Computed values

When PmO(OH) (P21/m) is calculated with r2SCAN meta-GGA, the hole effective mass along a is 1.6 m0, the effective mass of holes in the b direction is 1.7 m0 and the out-of-plane hole effective mass (⊥ ab) is 5.4 m0.

We ran r2SCAN+rVV10 on CaHgGa2Cl8 (R-3) and found that its shortest Ga–Cl distance is 2.12 angstrom, its shortest Ca–Cl distance is 2.75 angstrom and its shortest Hg–Cl distance is 3.66 angstrom.

When MgZr5Ru4 (P4/mmm) is calculated with r2SCAN meta-GGA, the magnetic moment is 0.00 μB per atom.

When SrMgIrZn2 (P4/mmm) is calculated with r2SCAN meta-GGA, the bare Drude plasma energy is 4.72 eV, the lowest of the three principal unscreened plasma energies is 4.59 eV, the lowest plasmon frequency is 12.07 eV, the αs (opaque sample) is 56 %, the daylight transmittance of a 10 nm film is 47 % and the spectral width of the indefinite-permittivity range is 0.00 eV.

We ran r2SCAN meta-GGA on HfPdGa2 (Pnma) and found that its volume is 16.4 Å3/atom.

We ran r2SCAN meta-GGA on Hf6In5Sb (Cmmm) and found that its intensity reflection coefficient at 450 nm is 49 %, its intensity reflection coefficient at 550 nm is 52 %, its intensity reflection coefficient at 633 nm is 54 % and its intensity reflection coefficient at 650 nm is 54 %.

We ran r2SCAN meta-GGA on Zr4CoGe (P4/mcc) and found that its normalized volume derivative of the magnetic moment, (V/M)(dM/dV) is 1.94 and its incompressibility K is 121 GPa.

We ran HSE06 hybrid DFT on Bi12RuO20 (I23) and found that its calculated bandgap energy is 2.08 eV.

We ran r2SCAN+U shifted to the HSE06 gap on Na3Ca2UO6 (C2/m) and found that its long-wavelength limit of the optical refractive index n∞ is 1.81, its electronic part of the relative permittivity (εel) is 3.27, its index of refraction at 589 nm is 1.84, its optical birefringence (λ → ∞) is 0.073, its Δn(589 nm) is 0.078 and its Abbe number Vd is 38.

We ran r2SCAN meta-GGA on Sr5Ga2Al3Sn (P-6m2) and found that its intensity reflection coefficient at 450 nm is 50 %, its intensity reflection coefficient at 550 nm is 52 %, its intensity reflection coefficient at 633 nm is 53 % and its intensity reflection coefficient at 650 nm is 52 %.

When Ca3Ce2PaN6 (C2/m) is calculated with r2SCAN meta-GGA, the DOS at EF with SOC is 0.55 per eV per atom.

We ran r2SCAN meta-GGA on Y2MgIrO6 (P21/c) and found that its Y-site Vzz is -7.18 ×10²¹ V/m², its quadrupole asymmetry parameter for yttrium is 0.49, its Mg-site Vzz is 0.72 ×10²¹ V/m², its quadrupole asymmetry parameter for magnesium is 0.79, its Mg quadrupolar coupling constant CQ (absolute value) is 3.47 MHz and its highest ν_NQR(Mg) is 0.950 MHz.

We ran r2SCAN meta-GGA on BiAlRhO6 (P-31c) and found that its plasma frequency is 1.27 eV, its root-mean-square Fermi velocity is 1.64 ×10⁵ m/s, its figure of merit ρ0λ is 53.2 ×10⁻¹⁶ Ω m², its minimum plasma frequency is 1.20 eV, its largest intraband plasma frequency is 1.41 eV and its ρ0λ along the best axis is 42.6 ×10⁻¹⁶ Ω m².

When HfZr3Sn2 (P-4m2) is calculated with r2SCAN meta-GGA, the volume is 22.9 Å3/atom.

When Ca3Y2Mg4 (P-3m1) is calculated with r2SCAN meta-GGA, the Y-site Vzz is -0.45 ×10²¹ V/m² and the quadrupole asymmetry parameter for yttrium is 0.00.

When ScZnGaSi (Pmmm) is calculated with r2SCAN meta-GGA, the Sc-site Vzz is -0.19 ×10²¹ V/m², the quadrupole asymmetry parameter for scandium is 0.95, the Sc quadrupolar coupling constant CQ (absolute value) is 1.00 MHz, the highest ν_NQR(Sc) is 0.194 MHz, the Zn-site Vzz is 2.44 ×10²¹ V/m² and the quadrupole asymmetry parameter for zinc is 0.48.